RPBE//rev-vdW-DF2 run on reaction Ru(hfac)2(CO)2(g) + 6 N2O(g) → Ru(s) + 5 CF2O(g) + 7 CO(g) + 6 N2(g) + 2 HF(g), hfac: hexafluoroacetylacetonate (remark: this method missed its lab check, putting depositions too far uphill) finished: ΔE_elec of reaction = -9.27 eV, reaction Gibbs energy at 200 °C with all gaseous species at partial pressures of 1 bar = -20.49 eV, reaction Gibbs energy at 300 °C with all gaseous species at partial pressures of 1 bar = -22.60 eV, reaction Gibbs energy at 400 °C with all gaseous species at partial pressures of 1 bar = -24.71 eV
rev-vdW-DF2 run on Ti(N(CH3)2)4(g) + 2 SiH3N(CH3)2(g) → TiSi2(s) + 4 HN(CH3)2↑ + 2 CH3NCH2↑ + 2 H2↑ (remark: this method missed its lab check, putting depositions too far uphill) finished: ΔE_elec of reaction = 2.65 eV, reaction Gibbs energy at 200 °C with all gaseous species at partial pressures of 1 bar = -0.57 eV, reaction Gibbs energy at 300 °C with all gaseous species at partial pressures of 1 bar = -1.21 eV, reaction Gibbs energy at 400 °C with all gaseous species at partial pressures of 1 bar = -1.86 eV
r2SCAN+rVV10//rev-vdW-DF2 run on reaction Mo((CH3)3CN)2(N(CH3)2)2(g) + 2/3 Si3H8(g) → MoSi2(s) + 2 (CH3)3CNH2(g) + 2 CH3NCH2(g) + 5/3 H2(g) (remark: this method missed its lab check, putting depositions too far uphill) finished: ΔE_elec of reaction = -1.12 eV, reaction Gibbs energy at 200 °C with all gaseous species at partial pressures of 1 bar = -3.59 eV, reaction Gibbs energy at 300 °C with all gaseous species at partial pressures of 1 bar = -4.09 eV, reaction Gibbs energy at 400 °C with all gaseous species at partial pressures of 1 bar = -4.58 eV
r2SCAN+rVV10//rev-vdW-DF2 run on reaction 5 Ni(tmeda)Cl2(g) + 13/2 [Al(N(CH3)2)3]2(g) → Ni5Al3(s) + 10 Al(N(CH3)2)2Cl(g) + 5 tmeda(g) + 19 CH3NCH2(g) + 19/2 H2(g), tmeda: tetramethylethylenediamine (remark: this method missed its lab check, putting depositions too far uphill) finished: ΔE_elec of reaction = 34.70 eV, reaction Gibbs energy at 200 °C with all gaseous species at partial pressures of 1 bar = 4.37 eV, reaction Gibbs energy at 300 °C with all gaseous species at partial pressures of 1 bar = -1.06 eV, reaction Gibbs energy at 400 °C with all gaseous species at partial pressures of 1 bar = -6.49 eV
rev-vdW-DF2 run on gas-to-solid reaction forming one HfSi(s) from HfBr4(g) and 3 SiH3CH3(g), with 2 SiBr2(g), 3 H2(g) and 3 CH4(g) as by-products (remark: this method missed its lab check, putting depositions too far uphill) finished: ΔE_elec of reaction = 2.52 eV, reaction Gibbs energy at 200 °C with all gaseous species at partial pressures of 1 bar = 0.29 eV, reaction Gibbs energy at 300 °C with all gaseous species at partial pressures of 1 bar = -0.17 eV, reaction Gibbs energy at 400 °C with all gaseous species at partial pressures of 1 bar = -0.62 eV
RPBE//rev-vdW-DF2 run on reaction of W(CH3)6 gas with 6 O2 gas to form solid tungsten, 6 CO2(g) and 9 H2(g) (remark: this method missed its lab check, putting depositions too far uphill) finished: ΔE_elec of reaction = -24.02 eV, reaction Gibbs energy at 200 °C with all gaseous species at partial pressures of 1 bar = -29.52 eV, reaction Gibbs energy at 300 °C with all gaseous species at partial pressures of 1 bar = -30.39 eV, reaction Gibbs energy at 400 °C with all gaseous species at partial pressures of 1 bar = -31.28 eV
RPBE//rev-vdW-DF2 run on Ni(CH2CHCH2)2 (g) + 12 N2O (g) = Ni (s) + 6 CO2 (g) + 5 H2 (g) + 12 N2 (g) (remark: this method missed its lab check, putting depositions too far uphill) finished: ΔE_elec of reaction = -28.71 eV, reaction Gibbs energy at 200 °C with all gaseous species at partial pressures of 1 bar = -36.48 eV, reaction Gibbs energy at 300 °C with all gaseous species at partial pressures of 1 bar = -37.82 eV, reaction Gibbs energy at 400 °C with all gaseous species at partial pressures of 1 bar = -39.19 eV
rev-vdW-DF2 run on reaction 3 MoBr4(g) + 5 SiH3CH3(g) → Mo3Si(s) + 4 SiHBr3(g) + 11/2 H2(g) + 5 CH3(g) (remark: this method missed its lab check, putting depositions too far uphill) finished: ΔE_elec of reaction = 2.92 eV, reaction Gibbs energy at 200 °C with all gaseous species at partial pressures of 1 bar = -1.22 eV, reaction Gibbs energy at 300 °C with all gaseous species at partial pressures of 1 bar = -1.94 eV, reaction Gibbs energy at 400 °C with all gaseous species at partial pressures of 1 bar = -2.67 eV
rev-vdW-DF2 run on reaction Ni(dmap)2(g) + Si2H6(g) → NiSi2(s) + Hdmap(g) + CH3N(CH3)CH2C(CH3)O(g) + 3 H2(g), Hdmap: 1-dimethylamino-2-propanol, dmap: 1-dimethylamino-2-propoxide (remark: this method missed its lab check, putting depositions too far uphill) finished: ΔE_elec of reaction = -1.43 eV, reaction Gibbs energy at 200 °C with all gaseous species at partial pressures of 1 bar = -3.69 eV, reaction Gibbs energy at 300 °C with all gaseous species at partial pressures of 1 bar = -4.12 eV, reaction Gibbs energy at 400 °C with all gaseous species at partial pressures of 1 bar = -4.55 eV
RPBE//rev-vdW-DF2 run on the reaction IrCp(CO)2(g) + 9/5 N2H4(g) → Ir(s) + 18/5 HCN(g) + 2 CO(g) + 3/2 H2(g) + 7/5 CH4(g) (remark: this method missed its lab check, putting depositions too far uphill) finished: ΔE_elec of reaction = 2.64 eV, reaction Gibbs energy at 200 °C with all gaseous species at partial pressures of 1 bar = -2.16 eV, reaction Gibbs energy at 300 °C with all gaseous species at partial pressures of 1 bar = -2.99 eV, reaction Gibbs energy at 400 °C with all gaseous species at partial pressures of 1 bar = -3.82 eV
rev-vdW-DF2 run on reaction 2 Ni(CH2CHCH2)Cp(g) + 101/14 Al(CH3)3(g) → Ni2Al3(s) + 2 Al(CH3)2Cp(g) + 31/14 AlCp(g) + 11/14 H2(g) + 88/7 CH4(g) (remark: this method missed its lab check, putting depositions too far uphill) finished: ΔE_elec of reaction = -8.26 eV, reaction Gibbs energy at 200 °C with all gaseous species at partial pressures of 1 bar = -11.22 eV, reaction Gibbs energy at 300 °C with all gaseous species at partial pressures of 1 bar = -11.82 eV, reaction Gibbs energy at 400 °C with all gaseous species at partial pressures of 1 bar = -12.39 eV
optB88-vdW//rev-vdW-DF2 run on reaction Co(CO)3(NO)(g) + 2 SiH3N(CH3)2(g) → CoSi2(s) + HN(CH3)2(g) + HCN(g) + 4 CO(g) + 7/2 H2(g) + NH3(g) (remark: this method missed its lab check, putting depositions too far uphill) finished: ΔE_elec of reaction = 2.64 eV, reaction Gibbs energy at 200 °C with all gaseous species at partial pressures of 1 bar = -2.52 eV, reaction Gibbs energy at 300 °C with all gaseous species at partial pressures of 1 bar = -3.47 eV, reaction Gibbs energy at 400 °C with all gaseous species at partial pressures of 1 bar = -4.43 eV